O_i point defect near the interface of a-HfO2 on a-SiO2 (1.0 Å into the amorphous HfO2 from interface 2, bonded to 2 Hf + 1 O at charge +2, bonded to 2 Hf + 1 Si at charge -2) was studied in TASK (remark: one site in one model; a metastable level in HSE06; the defect moves or rebonds away from this site; the same calculation in HSE06 missed its lab check), where its thermodynamic transition level ε(0/-1) relative to the valence band maximum of amorphous HfO2 equals 1.71 eV.